Simulation summary

[r²SCAN] ZnInGaO4 in R3m, Sr on Zn's site, ordered model, neutral: on-site force constant of Sr along the softest direction = 11.2 eV/Å², middle eigenvalue of the on-site force-constant matrix of Sr = 11.2 eV/Å², on-site force constant of Sr along the stiffest direction = 17.6 eV/Å²